Formula; Symmetry; System; Method; Remark; Result
a-InGaZnO (In:Ga:Zn = 3:1:1); -; O atom (bonded to 2 In and 1 Ga at 1.87 to 2.17 Å), non-defective cell, melt-quench realization 3; LAK on r2SCAN geometries; "such values missed their lab check; a learned potential made the glass"; quadrupole coupling C_Q of ¹⁷O 4.51 MHz
stepped 4H-SiC(000-1) surface with bilayer steps, H-terminated except at the reaction site; -; "reaction C3H8(g) → CH(CH3)2* + H* (dissociative adsorption; CH(CH3)2 goes to the Si atom and H to the C atom) at an atom of a step's edge and a top atom bonded to it (bare Si and bare C), lateral cell area of 2.62 nm²"; RPBE//r2SCAN+rVV10; not checked against measurements; "adsorption energy before reaction (negative if bound) 0.24 eV; reaction energy (from the separated reactants to the product) -1.13 eV"
BN; F-43m, #216; H interstitial at the (111) coherent twin boundary, ortho-twin, in the +1 charge state; PBEsol on r2SCAN geometries; not checked against measurements; "segregation energy (on the lowest site in the fault, negative if bound, from the side of the polar fault on which the guest's energy is lower) -0.051 eV; segregation energy (on the lowest site near the fault, negative if bound, from the side of the polar fault on which the guest's energy is lower) -0.060 eV"
a-InGaZnO (In:Ga:Zn = 3:1:2); -; "In atom (bonded to 6 O; 2.92 Å from the defect) at interstitial H (charge +1; as a hydroxyl; nearest metals Zn at 2.5 Å, Ga at 2.5 Å, In at 2.6 Å, In at 2.8 Å and In at 2.9 Å)"; DFT-r2SCAN; "such values missed their lab check, which had only other elements; a learned potential made the glass; the sign means little, as η is near 1"; "quadrupole coupling C_Q of ¹¹⁵In 157 MHz; field-gradient asymmetry η 0.90"
H/Ge(100)-(2×1) with H-Ge-Ge-H dimers; -; "etch step (*Ge)GeF3 + HF(g) + HF(g) → *GeH + GeF4(g) + HF(g) (HF breaking the last Ge-Ge back bond, with a second HF as the proton's relay; once the site has reacted with 2 HF), 1.28 nm² slab model"; HSE06-D3(BJ)//r2SCAN+rVV10 with a ωB97M-V cluster correction; not checked against measurements; co-adsorption energy of both molecules before reaction (negative if bound) -0.70 eV
amorphous Si3N4 surface with 4.3 NH2 nm⁻² and 4.3 NH nm⁻²; -; "reaction N-H* + Hf(MeCp)2Me(OMe) → N-Hf(MeCp)2(OMe)* + CH4 (Hf(MeCp)2Me(OMe) = methoxo(methyl)bis(methylcyclopentadienyl)hafnium) at a full inhibitor layer of butanal (bound by butanal → C4H8O*; 0.9 per nm²), 1.16 nm² supercell, gas pressure 10 Pa"; transition-state theory on optB88-vdW//r2SCAN+rVV10; "not checked against measurements; its edge-sharing tetrahedra may be unusually reactive; one patch of a glass that a learned potential made; the slab has a lower form; with estimated vibrations"; "Arrhenius activation energy of the reaction from the adsorbed state (250 °C) 1.03 eV; log10 of the rate constant of the reaction from the adsorbed state in s⁻¹ (250 °C) 1.0; log10 of the reverse rate constant in s⁻¹ (250 °C) -3.9; log10 of the reaction probability per collision (250 °C) -5.3"
methyl-functionalized amorphous SiO2 (model of SiOCH) with 2.8 Si-CH3/nm² and 1.4 OH/nm²; -; reaction O-H* + SnCl4 → O-SnCl3* + HCl, 1.45 nm² supercell, gas pressure 10 Pa; transition-state theory on HSE06-D3(BJ)//r2SCAN+rVV10; "not checked against measurements; one patch of a glass that a learned potential made; the slab may have a lower form"; "Arrhenius activation energy of desorption of the gaseous product (250 °C) 0.26 eV; log10 of the rate constant of desorption of the gaseous product in s⁻¹ (250 °C) 11.9"
rutile TiO2 with 1 Al for Ti and 1 Ta for Ti in 8 formula units; -; lowest arrangement found, (110) film at -2% biaxial strain, space group Cm, the ideal rutile cell's axes a ≤ b; PBEsol on r2SCAN+rVV10 geometries; "not checked against measurements; for one orientation of the dopants"; "mean Born effective charge of Ta along a 6.82 e; mean Born effective charge of Ta along b 6.82 e; mean Born effective charge of Ta along c 8.59 e; mean Born effective charge of O along a -2.80 e; mean Born effective charge of O along b -2.80 e; mean Born effective charge of O along c -3.34 e"